Calculated properties

WSSe (Se-W-S upward) atop WSSe (S-W-Se upward), AbA AbA stacked, under -2% biaxial strain, stacking listed bottom to top, anions in uppercase
functional: DFT (LDA)
remark: not checked against measurements
total energy referenced to the AbA BcB-stacked structure: 55.63 meV per unit cell
van der Waals gap (distance between facing atomic planes): 3.827 Å

a bilayer of H-WSTe (Te-W-S from the bottom) on H-WSTe (S-W-Te from the bottom) with its upper layer shifted 1/6 of the cell's long diagonal from AbA AbA stacking, sites lettered from the bottom, anions in capitals, AbA BcB is at 1/3
functional: r²SCAN+rVV10
remark: not checked against measurements
total energy referenced to the AbA BcB-stacked structure: 37.26 meV per unit cell
van der Waals gap (distance between facing atomic planes): 4.032 Å
electrostatic potential offset between vacuum plateaus (top minus bottom): -2.7 mV